Crystal & Case & Method & Remark & Result \\
\hline
hydroxylated α-Al2O3(0001), with 15.3 bridging OH per nm² & reaction O-H* + O-TaCl4* → (O)2TaCl3* + HCl (later ligand exchange; following O-H* + TaCl5 → O-TaCl4* + HCl; the grafted Ta is bonded to one O and two OH of the surface), 1.37 nm² cell & transition-state theory on HSE06-D3(BJ)//r2SCAN+rVV10 & r2SCAN+rVV10 missed its lab check on barriers; a higher saddle may lie on the way; the products lie above the transition state & log₁₀ of the first-order rate constant for barrier crossing at 100 °C, in s⁻¹ 5.6; log₁₀ of the first-order rate constant for barrier crossing at 200 °C, in s⁻¹ 7.1; log₁₀ of the first-order rate constant for barrier crossing at 300 °C, in s⁻¹ 8.1; log₁₀ of the first-order rate constant for barrier crossing at 400 °C, in s⁻¹ 8.9 \\
β-Si3N4(0001) with 6.0 NH2 and 6.0 NH per nm² & reaction N-H* + V(NMe2)4 → N-V(NMe2)3* + HNMe2 (first ligand exchange), 1.50 nm² cell & transition-state theory on HSE06-D3(BJ)//r2SCAN+rVV10 & r2SCAN+rVV10 missed its lab check on barriers & log10(k/s⁻¹) from the adsorbed state at 100 °C -6.0; log10(k/s⁻¹) from the adsorbed state at 200 °C -2.1; log10(k/s⁻¹) from the adsorbed state at 300 °C 0.4; log10(k/s⁻¹) from the adsorbed state at 400 °C 2.2 \\
α-cristobalite SiO$_2$(101) at a hydroxyl coverage of 4.9 nm⁻² (one OH per silanol Si) & reaction O-GeCl3* + NH3 → O-GeCl2(NH2)* + HCl (co-reactant's ligand exchange; following O-H* + GeCl4 → O-GeCl3* + HCl; the grafted Ge is bonded to one O of the surface), 1.63 nm² supercell & transition-state theory on rev-vdW-DF2//r2SCAN+rVV10 & r2SCAN+rVV10 missed its lab check on barriers; the products lie above the transition state & log10(k/s⁻¹) from the adsorbed state at 300 °C 8.1; log10(k/s⁻¹) from the adsorbed state at 400 °C 8.7 \\
otherwise H-terminated Ge(001)-(2×1) & reaction SiCl3* + H* → SiCl2* + HCl(g) (elimination from an adsorbed fragment; the group's Cl leaves with the other site's H, and its Si atom bonds to that site) at the two atoms of one dimer (Ge-SiCl3 and Ge-H), 2.56 nm² surface cell & transition-state theory on r2SCAN+rVV10 & not checked against measurements & log₁₀ of the first-order rate constant for barrier crossing at 300 °C, in s⁻¹ -10.2; log₁₀ of the first-order rate constant for barrier crossing at 400 °C, in s⁻¹ -6.6; log₁₀ of the first-order rate constant for barrier crossing at 500 °C, in s⁻¹ -3.9 \\
Si(110) surface with each topmost Si atom bonded to one H atom & etch step (*Si)Si(OH)3 + H2O(g) + H2O(g) → *SiH + H2O(g) + Si(OH)4(g) (H2O breaking the last Si-Si back bond, with a second H2O as the proton's relay; once the site has reacted with 2 H2O), 1.25 nm² surface cell & transition-state theory on r2SCAN+rVV10 & this method missed its lab check on barriers; a lower path may exist; in some methods the barrier is that of a needless saddle; the relay never takes the proton & log10(k/s⁻¹) for barrier crossing from the adsorbed state at 25 °C -9.6; log10(k/s⁻¹) for barrier crossing from the adsorbed state at 250 °C -0.3; log10(k/s⁻¹) for barrier crossing from the adsorbed state at 600 °C 4.6 \\